Simulation summary

[GFN1-xTB (tight binding)] zinc-blende GeC [F-43m]: directionally averaged hole effective mass (harmonic mean) = 0.433 m_e, polycrystalline shear modulus in the Voigt-Reuss-Hill approximation = 108.5 GPa, VRH Young's modulus = 265.1 GPa, elastic modulus C11 = 265.8 GPa, elastic modulus C12 = 105.2 GPa
[PET-MAD-S 1.6 (machine-learned potential)] monoclinic Ge2PdPt3Si2 [Pm], under uniaxial strain of +1.6% in the [001] direction: volume = 15.8 Å3/atom